| Formula | Case | Method | Remark | Result |
|---|---|---|---|---|
| TaHBr4 adsorbate on Al3Ta(110), Al-terminated | - | RPBE//rev-vdW-DF2 | the same calculation in rev-vdW-DF2 missed its lab check | E_form (ref. Ta(s), HBr(g), H2(g)) -4.30 eV |
| adsorbed Al(CH3CH(CH2)CH3)Cl on NiAl(110) with mixed Al/Ni termination | - | optB88-vdW//rev-vdW-DF2 | the same calculation in rev-vdW-DF2 missed its lab check | formation energy ΔEf with respect to solid aluminum and gaseous CH4, HCl and H2 -0.20 eV |
| Ta(NH3)F adsorbed on (10-11)-oriented ε-TaN terminated by nitrogen atoms | - | RPBE//rev-vdW-DF2 | the same calculation in rev-vdW-DF2 missed its lab check | formation energy ΔEf with respect to solid tantalum and gaseous HF, NH3 and H2 -2.03 eV |
| HCO adsorbed on Al-terminated theta-CuAl2(001) | - | r2SCAN+rVV10//rev-vdW-DF2 | the same calculation in rev-vdW-DF2 missed its lab check | ΔE_form with CH4, H2O and H2 gases as the energy reference 0.71 eV |
| O vacancy near the interface of orthorhombic Hf0.5Zr0.5O2(100) on amorphous SiO2 | 4.4 Å into the amorphous SiO2 from interface 1, at a site bonded to 2 Si, Fermi level at the VBM of orthorhombic Hf0.5Zr0.5O2, against O2 molecules | HISS | one site in one model; not checked against measurements | formation energy of the defect with charge q = +1 1.32 eV; formation energy of the defect with charge q = 0 6.31 eV |
| peroxide defect (q = +2) formed by hole self-trapping in amorphous In-Zn oxide with In:Zn = 1:2 | on atoms within a few Å of an O site at the top of the valence band, originally bonded to Zn at 1.92 Å, Zn at 1.94 Å, In at 2.09 Å, Zn at 2.10 Å, Fermi level at the conduction band minimum, against the perfect film | HISS | a learned potential made the glass; not checked against measurements, and a related check on crystals missed; one site in one model | formation energy at charge +2 3.72 eV |
| O interstitial in amorphous In-Ga-O (In:Ga = 1:2) | at a site where it rests at charge 0 as a peroxide ion, with O bonded to Ga at 1.97 Å, Ga at 1.99 Å, and O bonded to Ga at 2.13 Å, In at 2.23 Å, Fermi level at the conduction band minimum, against ½O2 | DD-PBE0 | a learned potential made the glass; not checked against measurements, and a related check on crystals missed; a single hole may be bound too weakly; one site in one model | formation energy at charge -1 0.23 eV |
| nitrogen incorporated in place of oxygen in an amorphous InGaZnO4 network quenched at 3 kelvin per picosecond | O position, pre-defect bond distances (Å): 1.88 (Ga), 2.02 (Zn), 2.10 (Zn), 2.29 (In), EC − EF = 0, ref. ½N2 and ½O2 | DD-PBE0 | a learned potential made the glass; not checked against measurements, and a related check on crystals missed; a single hole may be bound too weakly; one site in one model | formation energy at charge 0 4.58 eV |
| O interstitial in amorphous Ga-Zn-O (Ga:Zn = 1:1) | at a site where it rests at charge 0 as a peroxide ion, with O bonded to Zn at 1.99 Å, Ga at 2.01 Å, and O bonded to Ga at 1.89 Å, Fermi level at the conduction band minimum, against ½O2 | HSE06 (relaxed in HSE06) | a learned potential made the glass; not checked against measurements, and a related check on crystals missed; one site in one model; includes a lasting rearrangement of the glass | formation energy at charge -1 -0.09 eV; formation energy at charge -2 -1.70 eV |
| Nb(CH3O) adsorbate on NbSi2(10-12), Si-terminated | - | optB88-vdW//rev-vdW-DF2 | the same calculation in rev-vdW-DF2 missed its lab check | formation energy ΔEf with respect to solid niobium and gaseous CH4, H2O and H2 -0.56 eV |
| cyclo[C(C(C)(CH3))CHCC(C)CHCH]* on Ru(10-11) | - | rev-vdW-DF2 | this method missed its lab check | E_form using CH4 gas and H2 gas as references 8.49 eV |
| Ti(N(CH3)2)Cl2 adsorbed on Si-terminated C54-TiSi2(111) | - | RPBE//rev-vdW-DF2 | the same calculation in rev-vdW-DF2 missed its lab check | formation energy referenced to solid Ti and gas-phase CH4, NH3, HCl and H2 -1.05 eV |
| CH3NCH adsorbed on RhSi(011) (MnP type, b < a < c setting) with Si termination | - | rev-vdW-DF2 | this method missed its lab check | ΔE_form with CH4, NH3 and H2 gases as the energy reference 1.87 eV |
| IrF adsorbed on Ir(211) precovered with 16.4 B per nm² | 1.09 nm² cell | RPBE//rev-vdW-DF2 | the same calculation in rev-vdW-DF2 missed its lab check on clean surfaces | E_form (ref. Ir(s), HF(g), H2(g)) -0.79 eV; E_ads − E_ads(clean surface), positive if weaker -0.63 eV |
| cyclo[CH2CHCHCHCHCH] adsorbed on Al-terminated RuAl(100) | - | rev-vdW-DF2 | this method missed its lab check | E_form using CH4 gas and H2 gas as references 5.13 eV |
| CH3CH2CH adsorbed on Mo/N-terminated β-Mo2N(001) | - | optB88-vdW//rev-vdW-DF2 | the same calculation in rev-vdW-DF2 missed its lab check | E_form using CH4 gas and H2 gas as references 1.63 eV |
| SiFCH3 on the (110) surface of molybdenum | - | r2SCAN+rVV10//rev-vdW-DF2 | the same calculation in rev-vdW-DF2 missed its lab check | ΔE_form (ref. CH4(g), SiH4(g), HF(g), H2(g)) -2.27 eV |
| missing N atom near the interface of an Al2O3 film on GaN(0001) | 0.9 Å into the GaN from interface 2, the N face, (000-1), of GaN against Al2O3, at a site bonded to 1 Al + 3 Ga, Fermi level at the VBM of GaN, against N2 molecules | r2SCAN | one site in one model; not checked against measurements | formation energy of the defect with charge q = +2 0.73 eV; formation energy of the defect with charge q = +1 0.92 eV; formation energy of the defect with charge q = 0 3.67 eV; formation energy of the defect with charge q = -1 6.88 eV |
| V_Ta in a-TaB2 | mean of the per-site values | RPBE on r2SCAN geometries | not checked against measurements; a learned potential made the glass; sites were chosen for an easy hop of the host's atom | formation energy referenced to bulk Ta 2.28 eV |
| F_i defect in amorphous In-Ga-Zn oxide, cation ratio In:Ga:Zn = 5:1:6 | at a site where it rests at charge -1 as a fluoride ion, with F bonded to Ga at 1.98 Å, Zn at 2.10 Å, In at 2.60 Å, Fermi level at the conduction band minimum, against ½F2 | r2SCAN | a learned potential made the glass; not checked against measurements; one site in one model | formation energy at charge -1 -2.93 eV |
| cyclo[C(CH3)(SiI2)CHCHCHCH] ring adsorbed on Si-terminated PtSi(011) (b < a < c setting) | - | rev-vdW-DF2 | this method missed its lab check | ΔE_form (ref. CH4(g), SiH4(g), HI(g), H2(g)) 2.36 eV |
| substitutional nitrogen impurity (N_O) in amorphous In-Ga-Zn-O of composition In:Ga:Zn = 2:1:2 | relative to half a molecule each of N2 and O2, electron chemical potential at the CBM, O site with original nearest neighbours Zn at 1.93, 1.93 Å and In at 2.16, 2.22 Å | HISS | a learned potential made the glass; not checked against measurements, and a related check on crystals missed; one site in one model | formation energy at charge +1 6.73 eV; formation energy at charge -1 3.73 eV |
| substitutional fluorine impurity (F_O) in amorphous In-Ga-Zn-O of composition In:Ga:Zn = 2:1:3 | fourfold O site in the pristine host with Ga at 1.87 Å and Zn at 1.97, 2.02 and 2.20 Å, EF = EC, ½F2 and ½O2 as references | DD-PBE0 | a learned potential made the glass; not checked against measurements; one site in one model | formation energy at charge +1 -0.96 eV |
| CH3C(C)C(CH)CH3 adsorbed on Ru/Si-terminated CsCl-type RuSi(110) | - | rev-vdW-DF2 | this method missed its lab check | E_form using CH4 gas and H2 gas as references 5.91 eV |